According to DFT-r2SCAN, SrZn3 [Pmmn] has a V/N of 22.2 A^3/atom. At the DFT-r2SCAN level, Pa6UN12 [R-3] shows a hole eff. mass (ab plane) of 2.6 m_e and a mh* (∥ c) of 3.9 m_e.